First-principles data

DFT (r2SCAN) predicts that Ra2SrPoO6 [#148] has a principal EFG component Vzz at the Po site of 0.169 ×10²¹ V/m², an EFG asymmetry parameter η at the Po site of 0.00, a principal EFG component Vzz at the O site of 10.4 ×10²¹ V/m², an EFG asymmetry parameter η at the O site of 0.06, a size of the O NMR quadrupolar coupling CQ of 6.46 MHz and a highest ν_NQR(O) of 1.94 MHz.

DFT (r2SCAN) predicts that CaCuP2 [#42] has a mean atoms-in-molecules (AIM) charge on Ca of 1.43 e, a mean atoms-in-molecules (AIM) charge on Cu of 0.24 e and a mean atoms-in-molecules (AIM) charge on P of -0.83 e.

DFT (r2SCAN) predicts that Cs2CoPu3O12 [#166] has an abs(m_spin) on Co (SOC) of 2.40 μ_B, an abs(m_spin) on Pu (SOC) of 1.36 μ_B and a total spin magnetization with SOC of 6.77 μB per formula unit.

r2SCAN+rVV10 shifted to the HSE06 gap predicts that C24H26N4O14 [#2] has a static index of refraction (electronic only) of 1.74, an electronic contribution to the dielectric constant of 3.04, a refractive index n (λ = 589 nm) of 1.79, a long-wavelength birefringence of 0.333, a birefringence Δn at 589 nm of 0.388 and an Abbe's number of 18.